PET-OMat-S (machine-learned potential) gives TiSiO4 (Cmmm, #65) (-2.25% biaxial strain in the (010) plane, other dimensions held) (remark: without LO-TO splitting) a highest phonon wavenumber at q = 0 (without LO–TO splitting) of 879 cm^-1.
SevenNet-0 (machine-learned potential) gives Au4La3 (R-3, #148) (remark: without LO-TO splitting) a highest phonon wavenumber at q = 0 (without LO–TO splitting) of 102 cm^-1.